Calculated properties

amorphous InGaZnO4 (a-InGaZnO4), In atom (bonded to 5 O; 3.68 Å from the defect) at an O vacancy holding one H (charge -1; as H on metal; the missing O was bonded to 3 In and 1 Ga; nearest metals In at 1.6 Å, In at 1.8 Å, In at 2.2 Å, Zn at 3.5 Å and Ga at 3.6 Å); r2SCAN meta-GGA (remark: not checked against measurements; a learned potential made the glass; metals trap two of the electrons, and in HSE06 such forms are almost never as stable as charge +1; without the cell's charged background, about 0.2 eV higher per unit of positive charge; with the core hole its sign may differ); In 1s XPS binding energy shift (initial-state approximation) referenced to the mean of all In sites in the defect-free film 0.10 eV; ΔE_B(In 1s, initial state) with respect to the same site in the defect-free cell -0.10 eV